DFT results

Task: estimate the HSE06-D3//r²SCAN+rVV10 result for TiI4 adsorbed on α-quartz SiO2(0001) with 9.7 × 10¹⁴ geminal silanols per cm² (adsorbed without dissociation, 0.70/nm²) (remark: the same calculation in r2SCAN+rVV10 missed its lab check).
Answer: E$_{ads}$ (negative for stable adsorption) -0.80 eV

Task: estimate the RPA+rSE@PBEsol//r²SCAN+rVV10 result for O adsorption on bare α-Al$_2$O$_3$(0001) (θ = 0.73 nm⁻²) (remark: not checked against measurements).
Answer: E$_{ads}$ (negative for stable adsorption) -1.95 eV

Q: What does r²SCAN+rVV10 give for Hf(NEt2)4 adsorbed on amorphous HfO2 with 6.7 OH per nm² (intact molecule, surface coverage 0.42 nm^-2) (remark: not checked against measurements; one small patch, and a learned potential made the glass; at best metastable, as a reacted form is lower in r2SCAN+rVV10)?
A: The E$_{ads}$ (negative for stable adsorption) is -1.51 eV.

Q: What does r²SCAN+rVV10 give for NH$_3$ adsorption on Si(100)-2×1 with a single H on each atom of every dimer (intact molecule, surface coverage 0.85 nm^-2) (remark: not checked against measurements)?
A: The E$_{ads}$ (negative for stable adsorption) is -0.26 eV.